First-principles data

| Crystal | Space group | System | Method | Theoretical band-gap energy [eV] |
|---|---|---|---|---|
| AlGa | R-3m | - | LDA | 0.0 |
| BiSc<sub>3</sub>Se<sub>6</sub> | Pm | - | HSE06+D3(BJ) | 1.8 |
| AlBN2 | P-4m2 | +2% biaxial strain in the (001) plane | DD-r2SCANH | 4.8 |
| PbGe<sub>8</sub>Si<sub>3</sub> | P3m1 | under 1 GPa | GFN1-xTB (tight binding) | 0.0 |
| CaAg<sub>2</sub>In | I4/mmm | - | PBEsol | 0.0 |
| B<sub>4</sub>CO<sub>4</sub> | I-4 | under 10 GPa | PBEsol | 5.3 |
| CdZn<sub>4</sub>Se<sub>4</sub>Te | Cm | - | HISS | 2.3 |
| YZrSnC | P6<sub>3</sub>mc | - | HSE06 | 0.0 |
| Sc<sub>3</sub>PdGa<sub>3</sub>Ge<sub>2</sub> | P-62m | - | HSE12s+SOC | 0.0 |
| BaLaCoSe4 | I4mm | - | r2SCAN | 0.0 |
| L12 TiIr<sub>3</sub> | Pm-3m | under biaxial strain of +2% in the (111) plane | HSE06 | 0.0 |
| In3As2 | R-3m | on the lattice of Sc3As2 | HSE06 | 0.0 |
| Ta2CSe2 | C2/m | - | HSE06+D3(BJ) | 0.0 |
| ScTiB<sub>4</sub> | P6/mmm | 1:1 superlattice | sX-LDA | 0.0 |
| Sn<sub>4</sub>N<sub>4</sub>At<sub>3</sub>Br | Fmm2 | - | HSE06+D3(BJ) | 0.9 |
| TiVGe | P4/nmm | - | HSE12s+SOC | 0.0 |